DFT results

Within r²SCAN, Nb [Im-3m, No. 229] (tensile loading in the [100] direction, uniaxial stress state) (remark: this method missed its lab check; in r2SCAN an instability sets in before the peak) is found to have an ideal tensile strength σ<sub>ideal</sub> at the first Cauchy stress maximum of 17.8 GPa and a normalised ideal strength σ<sub>id</sub>/E of 0.110.